DFT results

Crystal	System	Functional	Remark	Initial-state Zn 1s binding energy relative to the average for zinc in the defect-free film [eV]	Initial-state Zn 1s core-level binding energy shift relative to the same atom in the defect-free structure [eV]
a-InGaZnO$_4$ at a low density of 5.53 g/cm³	Zn atom (bonded to 4 O; 3.61 Å from the defect) at an O vacancy (charge +2; the missing O was bonded to 2 In and 1 Ga; nearest metals In at 2.1 Å, In at 2.5 Å, Ga at 2.6 Å, Ga at 3.2 Å and Zn at 3.6 Å)	DFT-r2SCAN	not checked against measurements; a learned potential made the glass; includes a lasting rearrangement of the glass; without the cell's charged background, about 0.2 eV higher per unit of positive charge; with the core hole its sign may differ	-0.51	-0.09